DFT results

[r²SCAN+rVV10] (101)-oriented alpha-cristobalite SiO2 with a silanol number of 4.9 OH/nm2 (all single silanols), reaction Zn-O-H* + LaCp3 → Zn-O-La(C5H5)2* + CpH (next cycle's ligand exchange; following O-H* + ZnMe2 → O-ZnMe* + CH4 and then O-ZnMe* + H2O → O-Zn(OH)* + CH4; the grafted Zn is bonded to one O and one OH of the surface), periodic cell with a 1.63 nm² cross section (remark: this method missed its lab check on barriers; other bonds change too): activation barrier (from the adsorbed state) = 0.39 eV, transition-state energy (relative to the separated reactants) = -1.26 eV, reverse barrier (from the adsorbed products) = 0.54 eV, overall barrier (largest rise from any state to a later one, desorption included) = 0.79 eV
[HSE06-D3(BJ)//r²SCAN+rVV10 with a ωB97M-V cluster correction] H/Ge(110) at a coverage of one H on every top-layer Ge atom, etch step (*Ge)(*GeH)GeF2 + H2O(g) → (*GeH)GeF2(OH) + *GeH (H2O breaking the Ge-Ge back bond; once the site has reacted with 1 HF), periodic slab with a lateral area of 1.36 nm² (remark: r2SCAN+rVV10 missed its lab check on barriers; a higher saddle may lie on the way; the saddle covers only part of the step): activation barrier (from the adsorbed state) = 1.14 eV, transition-state energy (relative to the separated reactants) = 0.95 eV, reverse barrier = 1.25 eV, overall barrier (largest rise from any state to a later one) = 1.14 eV
[r²SCAN+rVV10] H-covered Si0.5Ge0.5(100) surface (2×1, 1 H on each dimer atom), etch step (*Ge)(*Si)(*SiH)Ge(OH) + H2O(g) + H2O(g) → (*Ge)(*Si)Ge(OH)2 + *SiH2 + H2O(g) (H2O breaking the Ge-Si dimer bond, with a second H2O as the proton's relay), Ge bound before reaction to one O (1.81 Å), two Si (2.40 and 2.48 Å) and another Ge (2.45 Å), of which the 2.48 Å bond breaks, 1.22 nm² in-plane cell (remark: this method missed its lab check on barriers; a higher saddle may lie on the way; a lower path may exist; one random arrangement of the alloy; the saddle covers only part of the step): activation barrier (from the adsorbed state) = 1.51 eV, transition-state energy (relative to the separated reactants) = 0.48 eV, reverse barrier (from the adsorbed products) = 1.29 eV
[rev-vdW-DF2//r²SCAN+rVV10] (0001) surface of β-Si3N4 covered with NH2 (6.0 nm⁻²) and NH (6.0 nm⁻²), reaction N-H* + SiH2(NMe2)2 → N-SiH2(NMe2)* + HNMe2 (first ligand exchange), periodic cell with a 1.50 nm² cross section (remark: r2SCAN+rVV10 missed its lab check on barriers; a higher saddle may lie on the way): activation barrier (from the adsorbed state) = 1.08 eV, transition-state energy (relative to the separated reactants) = 0.61 eV, reverse barrier (from the adsorbed products) = 1.14 eV, overall barrier (largest rise from any state to a later one, desorption included) = 1.08 eV